interstitial H in non-crystalline In-Mg oxide of metal ratio In:Mg = 5:1, 145-atom sample no. 6
functional: HISS
remark: a learned potential made the glass; the activation energy is too high, to judge by measurements on In-Ga-Zn oxides
long-range migration barrier from the lowest-energy site, charge state +1: 1.49 eV

interstitial H in non-crystalline In-Ge oxide of metal ratio In:Ge = 5:1, 155-atom sample no. 3
functional: HISS
remark: a learned potential made the glass; the activation energy is too high, to judge by measurements on In-Ga-Zn oxides
long-range migration barrier from the lowest-energy site, charge state +1: 1.29 eV